Calculated properties

compound; symmetry; case; theory; remark; result
Ti5Si3; P63/mcm; jump of one host Si atom into a neighboring Si vacancy, 3.02 Å jump with fractional vector -0.22, 0, 0.5; RPBE + a wind-force scattering model; "the same calculation in r2SCAN missed its lab check; may be far off, as the crystal has few carriers; not relaxed in its magnetic state; its sign is often wrong in transition metals"; electron-wind coefficient K, the wind's effective charge times the resistivity (negative if pushed along the electron flow) (current along the jump) -385 μΩ cm
Rh; Fm-3m, cubic; hop of a single V impurity into an adjacent Rh vacancy, migration path of 2.69 Å, initial-to-final site vector (0, 0.5, 0.5) in crystal coordinates; RPBE + a wind-force scattering model; "the same calculation in r2SCAN missed its lab check; not relaxed in its magnetic state; its sign is often wrong in transition metals"; electron-wind coefficient K, the wind's effective charge times the resistivity (negative if pushed along the electron flow) (current along the jump) 122 μΩ cm
Al1 Zr1; Cmcm, orthorhombic; jump of one matrix zirconium atom into an adjacent vacant zirconium site, migration path of 3.36 Å, initial-to-final site vector (0.5, -0.18, 0.5) in crystal coordinates; PBEsol + a wind-force scattering model; "the same calculation in r2SCAN missed its lab check; its sign is often wrong in transition metals"; electron-wind coefficient K, the wind's effective charge times the resistivity (negative if pushed along the electron flow) (current along the jump) 201 μΩ cm
Au; Fm-3m, cubic; hop of a single Pt impurity into an adjacent Au vacancy, migration path of 2.92 Å, initial-to-final site vector (0, 0.5, 0.5) in crystal coordinates; RPBE + a wind-force scattering model; the same calculation in r2SCAN missed its lab check; electron-wind coefficient K, the wind's effective charge times the resistivity (negative if pushed along the electron flow) (current along the jump) -149 μΩ cm
Pt2 Si1; I4/mmm, tetragonal; jump of one matrix silicon atom into an adjacent vacant silicon site, migration path of 3.95 Å, initial-to-final site vector (-1, 0, 0) in crystal coordinates; LAK + a wind-force scattering model; "the same calculation in r2SCAN missed its lab check; its sign is often wrong in transition metals; the jump passes through an intermediate minimum"; electron-wind coefficient K, the wind's effective charge times the resistivity (negative if pushed along the electron flow) (current along the jump) -92 μΩ cm
Si1 Zr1; Cmcm, orthorhombic; jump of one matrix silicon atom into an adjacent vacant silicon site, migration path of 2.44 Å, initial-to-final site vector (0, -0.16, -0.5) in crystal coordinates; r2SCAN + a wind-force scattering model; "this method missed its lab check; its sign is often wrong in transition metals"; "electron-wind coefficient K, the wind's effective charge times the resistivity (negative if pushed along the electron flow) (current along the jump) -97 μΩ cm; electron-wind coefficient K, the wind's effective charge times the resistivity (negative if pushed along the electron flow) (current along b) -131 μΩ cm; electron-wind coefficient K, the wind's effective charge times the resistivity (negative if pushed along the electron flow) (current along c) -73 μΩ cm"
Pd1 Si1; Pnma, orthorhombic; jump of one matrix silicon atom into an adjacent vacant silicon site, migration path of 3.54 Å, initial-to-final site vector (-0.5, 0, 0.36) in crystal coordinates; r2SCAN + a wind-force scattering model; "this method missed its lab check; its sign is often wrong in transition metals"; "electron-wind coefficient K, the wind's effective charge times the resistivity (negative if pushed along the electron flow) (current along the jump) -105 μΩ cm; electron-wind coefficient K, the wind's effective charge times the resistivity (negative if pushed along the electron flow) (current along a) -115 μΩ cm; electron-wind coefficient K, the wind's effective charge times the resistivity (negative if pushed along the electron flow) (current along c) -89 μΩ cm"
Al5W; P6322; jump of one host Al atom into a neighboring Al vacancy, 2.81 Å jump with fractional vector 0.33, 0.67, 0, from the 2b Al site to the 2d Al site; LAK + a wind-force scattering model; "the same calculation in r2SCAN missed its lab check; its sign is often wrong in transition metals"; electron-wind coefficient K, the wind's effective charge times the resistivity (negative if pushed along the electron flow) (current along the jump) -36 μΩ cm
Ir; Fm-3m; jump of one host Ir atom into a neighboring Ir vacancy, 2.72 Å jump with fractional vector 0, 0.5, 0.5; PBEsol + a wind-force scattering model; "the same calculation in r2SCAN missed its lab check; the calculated sign isn't robust; its sign is often wrong in transition metals"; electron-wind coefficient K, the wind's effective charge times the resistivity (negative if pushed along the electron flow) (current along the jump) 23 μΩ cm
Nb; Im-3m; jump of one solute Mo atom into a neighboring Nb vacancy, 2.86 Å jump with fractional vector 0.5, 0.5, 0.5; r2SCAN + a wind-force scattering model; "this method missed its lab check; its sign is often wrong in transition metals"; electron-wind coefficient K, the wind's effective charge times the resistivity (negative if pushed along the electron flow) (current along the jump) 126 μΩ cm
Si2 Ti1; Cmcm, orthorhombic; jump of one matrix titanium atom into an adjacent vacant titanium site, migration path of 3.57 Å, initial-to-final site vector (0, 0, 1) in crystal coordinates; r2SCAN + a wind-force scattering model; "this method missed its lab check; its sign is often wrong in transition metals"; electron-wind coefficient K, the wind's effective charge times the resistivity (negative if pushed along the electron flow) (current along the jump) -348 μΩ cm
W; Im-3m, cubic; hop of a single Sn impurity into an adjacent W vacancy, migration path of 2.74 Å, initial-to-final site vector (0.5, 0.5, 0.5) in crystal coordinates; r2SCAN + a wind-force scattering model; "this method missed its lab check; its sign is often wrong in transition metals"; electron-wind coefficient K, the wind's effective charge times the resistivity (negative if pushed along the electron flow) (current along the jump) 41 μΩ cm
Ta; Im-3m, cubic; hop of a single V impurity into an adjacent Ta vacancy, migration path of 2.86 Å, initial-to-final site vector (0.5, 0.5, 0.5) in crystal coordinates; r2SCAN + a wind-force scattering model; "this method missed its lab check; not relaxed in its magnetic state; its sign is often wrong in transition metals"; electron-wind coefficient K, the wind's effective charge times the resistivity (negative if pushed along the electron flow) (current along the jump) 105 μΩ cm
YSi; Cmcm; jump of one host Si atom into a neighboring Si vacancy, 2.5 Å jump with fractional vector 0, -0.15, -0.5; r2SCAN + a wind-force scattering model; "this method missed its lab check; not relaxed in its magnetic state; its sign is often wrong in transition metals"; "electron-wind coefficient K, the wind's effective charge times the resistivity (negative if pushed along the electron flow) (current along the jump) 30 μΩ cm; electron-wind coefficient K, the wind's effective charge times the resistivity (negative if pushed along the electron flow) (current along b) -24 μΩ cm; electron-wind coefficient K, the wind's effective charge times the resistivity (negative if pushed along the electron flow) (current along c) 67 μΩ cm"
Al3 Ni5; Cmmm, orthorhombic; jump of one matrix aluminum atom into an adjacent vacant aluminum site, Al(2b) → Al(4j) jump, 2.78 Å, fractional vector (0, -0.28, 0.5), a < b; RPBE + a wind-force scattering model; "the same calculation in r2SCAN missed its lab check; the calculated sign isn't robust; its sign is often wrong in transition metals"; electron-wind coefficient K, the wind's effective charge times the resistivity (negative if pushed along the electron flow) (current along the jump) 25 μΩ cm
Al1 Hf1; Cmcm, orthorhombic; jump of one matrix aluminum atom into an adjacent vacant aluminum site, migration path of 2.62 Å, initial-to-final site vector (0, 0.14, 0.5) in crystal coordinates; PBEsol + a wind-force scattering model; "the same calculation in r2SCAN missed its lab check; its sign is often wrong in transition metals"; electron-wind coefficient K, the wind's effective charge times the resistivity (negative if pushed along the electron flow) (current along the jump) -87 μΩ cm
Al8 Mo3; C2/m, monoclinic; jump of one matrix aluminum atom into an adjacent vacant aluminum site, migration from Al Wyckoff position 4i (closest atom: Al, 2.65 Å) to Al position 4i (closest atom: Al, 2.68 Å), jump length 2.69 Å, vector (0.04, -0.5, -0.19) in lattice coordinates, β = 101° setting; PBEsol + a wind-force scattering model; "the same calculation in r2SCAN missed its lab check; the scattering model may not suit this case; may be far off, as the crystal has few carriers; the calculated sign isn't robust; its sign is often wrong in transition metals"; electron-wind coefficient K, the wind's effective charge times the resistivity (negative if pushed along the electron flow) (current along the jump) -456 μΩ cm
Al3Sc; Pm-3m; jump of one host Al atom into a neighboring Al vacancy, 2.89 Å jump with fractional vector 0.5, 0.5, 0; r2SCAN + a wind-force scattering model; "this method missed its lab check; its sign is often wrong in transition metals"; electron-wind coefficient K, the wind's effective charge times the resistivity (negative if pushed along the electron flow) (current along the jump) -98 μΩ cm
Cu; Fm-3m, cubic; hop of a single Ir impurity into an adjacent Cu vacancy, migration path of 2.53 Å, initial-to-final site vector (0, 0.5, 0.5) in crystal coordinates; r2SCAN + a wind-force scattering model; this method missed its lab check; electron-wind coefficient K, the wind's effective charge times the resistivity (negative if pushed along the electron flow) (current along the jump) -491 μΩ cm
Si1 Ti1; Pnma, orthorhombic; jump of one matrix silicon atom into an adjacent vacant silicon site, migration path of 2.39 Å, initial-to-final site vector (-0.09, 0.5, 0.29) in crystal coordinates; RPBE + a wind-force scattering model; "the same calculation in r2SCAN missed its lab check; may be far off, as the crystal has few carriers; its sign is often wrong in transition metals"; electron-wind coefficient K, the wind's effective charge times the resistivity (negative if pushed along the electron flow) (current along the jump) -70 μΩ cm
Al; Fm-3m, cubic; hop of a single Pd impurity into an adjacent Al vacancy, migration path of 2.83 Å, initial-to-final site vector (0, 0.5, 0.5) in crystal coordinates; LAK + a wind-force scattering model; the same calculation in r2SCAN missed its lab check; electron-wind coefficient K, the wind's effective charge times the resistivity (negative if pushed along the electron flow) (current along the jump) -230 μΩ cm
Hf2 Si1; I4/mcm, tetragonal; jump of one matrix silicon atom into an adjacent vacant silicon site, migration path of 2.59 Å, initial-to-final site vector (0, 0, -0.5) in crystal coordinates; LAK + a wind-force scattering model; "the same calculation in r2SCAN missed its lab check; the scattering model may not suit this case; its sign is often wrong in transition metals"; electron-wind coefficient K, the wind's effective charge times the resistivity (negative if pushed along the electron flow) (current along the jump) 304 μΩ cm
Re2Al; I4/mmm; jump of one host Re atom into a neighboring Re vacancy, 2.98 Å jump with fractional vector -1, 0, 0; r2SCAN + a wind-force scattering model; "this method missed its lab check; its sign is often wrong in transition metals"; electron-wind coefficient K, the wind's effective charge times the resistivity (negative if pushed along the electron flow) (current along the jump) -147 μΩ cm
Al2 Pt1; Fm-3m, cubic; jump of one matrix aluminum atom into an adjacent vacant aluminum site, migration path of 2.95 Å, initial-to-final site vector (0, 0, 0.5) in crystal coordinates; r2SCAN + a wind-force scattering model; "this method missed its lab check; its sign is often wrong in transition metals"; electron-wind coefficient K, the wind's effective charge times the resistivity (negative if pushed along the electron flow) (current along the jump) -42 μΩ cm
Al3 Ir1; P6₃/mmc, hexagonal; jump of one matrix aluminum atom into an adjacent vacant aluminum site, Al(4f) → equivalent Al(4f), d = 2.64 Å, jump vector (0, 0, 0.34) in units of a, b, c; LAK + a wind-force scattering model; "the same calculation in r2SCAN missed its lab check; the lattice has imaginary phonons in one or more functionals; the scattering model may not suit this case; its sign is often wrong in transition metals"; electron-wind coefficient K, the wind's effective charge times the resistivity (negative if pushed along the electron flow) (current along the jump) -313 μΩ cm
Ru; P6₃/mmc, hexagonal; hop of a single Zn impurity into an adjacent Ru vacancy, migration path of 2.7 Å, initial-to-final site vector (1, 1, 0) in crystal coordinates; RPBE + a wind-force scattering model; "the same calculation in r2SCAN missed its lab check; its sign is often wrong in transition metals"; electron-wind coefficient K, the wind's effective charge times the resistivity (negative if pushed along the electron flow) (current along the jump) 38 μΩ cm
Al2Ca; Fd-3m; jump of one host Al atom into a neighboring Al vacancy, 2.82 Å jump with fractional vector 0, 0.25, 0.25; LAK + a wind-force scattering model; the same calculation in r2SCAN missed its lab check; electron-wind coefficient K, the wind's effective charge times the resistivity (negative if pushed along the electron flow) (current along the jump) -354 μΩ cm
RuAl; Pm-3m; jump of one host Ru atom into a neighboring Ru vacancy, 2.98 Å jump with fractional vector 1, 0, 0; RPBE + a wind-force scattering model; "the same calculation in r2SCAN missed its lab check; its sign is often wrong in transition metals"; electron-wind coefficient K, the wind's effective charge times the resistivity (negative if pushed along the electron flow) (current along the jump) -140 μΩ cm
Mo; Im-3m; jump of one solute Zn atom into a neighboring Mo vacancy, 2.73 Å jump with fractional vector 0.5, 0.5, 0.5; r2SCAN + a wind-force scattering model; "this method missed its lab check; the calculated sign isn't robust; its sign is often wrong in transition metals"; electron-wind coefficient K, the wind's effective charge times the resistivity (negative if pushed along the electron flow) (current along the jump) 9 μΩ cm
Ag; Fm-3m, cubic; hop of a single Mg impurity into an adjacent Ag vacancy, migration path of 2.9 Å, initial-to-final site vector (0, 0.5, 0.5) in crystal coordinates; r2SCAN + a wind-force scattering model; this method missed its lab check; electron-wind coefficient K, the wind's effective charge times the resistivity (negative if pushed along the electron flow) (current along the jump) -56 μΩ cm
Si1 Ta2; I4/mcm, tetragonal; jump of one matrix silicon atom into an adjacent vacant silicon site, migration path of 2.53 Å, initial-to-final site vector (0, 0, 0.5) in crystal coordinates; PBEsol + a wind-force scattering model; "the same calculation in r2SCAN missed its lab check; the calculated sign isn't robust; its sign is often wrong in transition metals"; electron-wind coefficient K, the wind's effective charge times the resistivity (negative if pushed along the electron flow) (current along the jump) -6 μΩ cm
Al1 Au1; P2₁/m, monoclinic; jump of one matrix aluminum atom into an adjacent vacant aluminum site, atom moves 3.43 Å from the 2e aluminum site lying 2.61 Å from its nearest neighbor, gold, to a symmetry-related site, a shift of (0, -1, 0) in direct coordinates, unit cell with β = 92°; r2SCAN + a wind-force scattering model; "this method missed its lab check; the jump passes through an intermediate minimum"; electron-wind coefficient K, the wind's effective charge times the resistivity (negative if pushed along the electron flow) (current along the jump) -91 μΩ cm